DFT results

r²SCAN gives CsF₃ (R3̄m) a field gradient Vzz (Cs) of 8.61 ×10²¹ V/m², a field gradient's asymmetry (Cs) of 0.00, a quadrupole coupling size (Cs) of 0.714 MHz and a highest NQR line (Cs) of 0.153 MHz.

r²SCAN+rVV10 gives Rb₂ZnP₂Se₆ (P1̄) a field gradient Vzz (Zn) of 2.47 ×10²¹ V/m², a field gradient's asymmetry (Zn) of 0.26, a quadrupole coupling size (Zn) of 7.29 MHz and a highest NQR line (Zn) of 2.16 MHz.

r²SCAN gives Sc₄GaTeSe₂ (P2/m) a field gradient Vzz (Ga) of 2.75 ×10²¹ V/m², a field gradient's asymmetry (Ga) of 0.57, a quadrupole coupling size (Ga) of 11.4 MHz, a highest NQR line (Ga) of 5.98 MHz, a field gradient Vzz (Te) of 3.42 ×10²¹ V/m² and a field gradient's asymmetry (Te) of 0.47.

r²SCAN+rVV10 predicts that Ag₈BiTe₆ (R3̄) has a field gradient Vzz (Bi) of 14.8 ×10²¹ V/m², a field gradient's asymmetry (Bi) of 0.00, a quadrupole coupling size (Bi) of 151 MHz, a highest NQR line (Bi) of 25.2 MHz, a field gradient Vzz (Te) of -13.5 ×10²¹ V/m² and a field gradient's asymmetry (Te) of 0.11.

r²SCAN gives Mg₂Au₃In (P4/mmm) a field gradient Vzz (Mg) of 0.27 ×10²¹ V/m², a field gradient's asymmetry (Mg) of 0.00, a quadrupole coupling size (Mg) of 1.28 MHz, a highest NQR line (Mg) of 0.384 MHz, a field gradient Vzz (In) of -4.71 ×10²¹ V/m² and a field gradient's asymmetry (In) of 0.00.

r²SCAN+rVV10 predicts that LiLaSe₂ (R3̄m) has a field gradient Vzz (Li) of 0.028 ×10²¹ V/m², a field gradient's asymmetry (Li) of 0.00, a quadrupole coupling size (Li) of 0.027 MHz, a highest NQR line (Li) of 0.014 MHz, a field gradient Vzz (La) of 2.83 ×10²¹ V/m² and a field gradient's asymmetry (La) of 0.00.

r²SCAN gives ordered Ba₀.₅Ca₀.₅Ag (P4/mmm) a field gradient Vzz (Ba) of -5.99 ×10²¹ V/m², a field gradient's asymmetry (Ba) of 0.00, a quadrupole coupling size (Ba) of 34.2 MHz, a highest NQR line (Ba) of 17.1 MHz, a field gradient Vzz (Ca) of 2.69 ×10²¹ V/m² and a field gradient's asymmetry (Ca) of 0.00.

r²SCAN predicts that BaPd₆Au₆ (Immm) has a field gradient Vzz (Ba) of 0.87 ×10²¹ V/m², a field gradient's asymmetry (Ba) of 0.56, a quadrupole coupling size (Ba) of 4.97 MHz and a highest NQR line (Ba) of 2.61 MHz.

r²SCAN predicts that SrMg2ZnF8 (Cmmm) has a field gradient Vzz (Sr) of 6.15 ×10²¹ V/m², a field gradient's asymmetry (Sr) of 0.35, a quadrupole coupling size (Sr) of 45.3 MHz, a highest NQR line (Sr) of 7.48 MHz, a field gradient Vzz (Mg) of 1.39 ×10²¹ V/m² and a field gradient's asymmetry (Mg) of 0.73.

r²SCAN gives Tl₃ZrF₇ (R3m) a field gradient Vzz (Tl) of 6.90 ×10²¹ V/m², a field gradient's asymmetry (Tl) of 0.18, a field gradient Vzz (Zr) of -1.39 ×10²¹ V/m², a field gradient's asymmetry (Zr) of 0.00, a quadrupole coupling size (Zr) of 5.90 MHz and a highest NQR line (Zr) of 1.77 MHz.

r²SCAN gives V₂CoNi₆ (Fmmm) a field gradient Vzz (V) of 0.48 ×10²¹ V/m², a field gradient's asymmetry (V) of 0.17, a quadrupole coupling size (V) of 0.604 MHz, a highest NQR line (V) of 0.129 MHz, a field gradient Vzz (Co) of -1.45 ×10²¹ V/m² and a field gradient's asymmetry (Co) of 0.29.

r²SCAN predicts that CaB₂TeO₆ (R3̄) has a field gradient Vzz (Ca) of -2.00 ×10²¹ V/m², a field gradient's asymmetry (Ca) of 0.00, a quadrupole coupling size (Ca) of 1.97 MHz, a highest NQR line (Ca) of 0.423 MHz, a field gradient Vzz (B) of 2.64 ×10²¹ V/m² and a field gradient's asymmetry (B) of 0.00.